Crystal  Case  Method  Remark  log10 k_des (k_des in s⁻¹) for the gaseous product at 250 °C  log10 γ (γ = reaction probability per collision) at 250 °C
SiOCH, modeled as methylated amorphous SiO2 with 2.8 Si-CH3 and 1.4 OH per nm²  reaction O-H* + Ru(EtCp)2 → O-Ru(EtCp)* + EtCpH (Ru(EtCp)2 = bis(ethylcyclopentadienyl)ruthenium) at a full inhibitor layer of butyl(dimethylamino)dimethylsilane (bound by SiMe2(nBu)(NMe2) + H* → SiC6H15* + C2H7N; 0.7 per nm²), 1.45 nm² periodic slab, gas held at 10 Pa  transition-state theory on r²SCAN+rVV10  not checked against measurements; one patch of a glass that a learned potential made; the slab may have a lower form; with estimated vibrations  4.5  -26.4